DFT results

compound & symmetry & system & method & remark & result \\
\hline
CuAu-I ordered InGaAs2 & P-4m2, No. 115 & complex of an arsenic vacancy and gallium-site silicon, In and Ga in alternate (001) planes (the real alloy is mostly random), charge 0, Cs symmetry, local vibrational mode: the highest of 3 & PBEsol at r2SCAN's lattice & - & ω_harm (64-site cell, 1 k-point) 315 1/cm \\
α-cristobalite SiO2(101) with a single-silanol density of 4.9 nm⁻² & - & band of the Si-O stretch of OH bonded to Ru and Si (one mode per cell) at the reacting site after the step O-H* + Ru(EtCp)(dmpd) → O-Ru(dmpd)* + EtCpH (dmpd = 2,4-dimethylpentadienyl), in-plane cell area of 1.6 nm² & rev-vdW-DF2 & such values missed their lab check in r2SCAN+rVV10; the product may have lower forms & harmonic frequency 839 1/cm \\
hydroxylated monoclinic HfO2(001), with 7.6 bridging OH per nm² & - & band of the Mo-O stretch of O bonded to Mo (one mode per cell) at the reacting site before the step O-H* + O-MoO2Cl* → (O)2MoO2* + HCl (earlier: MoO2Cl2 binds at O-H and loses Cl as HCl), 1.1 nm² cell & rev-vdW-DF2 & such values missed their lab check in r2SCAN+rVV10 & harmonic frequency 961 1/cm \\
zircon-type HfSiO4 & - & complex of hafnium-site lanthanum and silicon-site boron, charge 0, Cs symmetry, local vibrational mode: the 3rd highest of 3, in a phonon gap & RPBE at r2SCAN's lattice & its lab check passed, but had no case like this & harmonic vibrational frequency 707 1/cm \\